First-principles data

A (001) slab of AuPd2Hf2 (ca. 10 Å thick, in the ordered crystal's own setting, outermost Au sites occupied by Ni) was studied in HSE06, where its work function equals 4.1 eV.
Ir substituting for Ru in Nb6MoRu (space group I4/mmm) (1 in 4) was studied in r2SCAN+SOC, where its density of states within about 0.4 eV of the Fermi level equals 0.673 states/eV per atom.
Co substituting for Be in zinc-blende BeS (space group F-43m) (1 in 27) was studied in GGA-PBEsol, where its substitution energy equals 2.4 eV.
In substituting for Sc in ScZrTe (space group P4/nmm) (1 in 8) was studied in r2SCAN+SOC, where its density of states within about 0.4 eV of the Fermi level equals 0.751 states/eV per atom.
Within PET-MAD-S 1.6 (machine-learned potential), GaIr2CaSi (space group P4/nmm) is found to have an elastic constant C44 of 49.82 GPa, a Poisson's ratio (Hill average) of 0.336, a longitudinal speed of sound in a polycrystal of 4.620 km/s, a transverse speed of sound in a polycrystal of 2.294 km/s and an elastic Debye temperature of 296.5 K.
A neutral Cu vacancy in ZrRhCuSi2 (space group I-4m2) (25-atom cell) was studied in optB86b-vdW, where its density of states within about 0.4 eV of the Fermi level equals 0.494 states/eV per atom.
Within r2SCAN+rVV10, Rh5VSc2B2 (space group P4/mbm) is found to have a density of states within about 0.4 eV of the Fermi level of 0.389 states/eV per atom, a spin polarisation near the Fermi level of 39.36 % and a largest spin moment on one atom of 1.304 μB.
Within HSE06, the (11-20) surface of FrRhF6 (space group R-3) (4.0 Å film) is found to have a calculated band gap of 2.1 eV.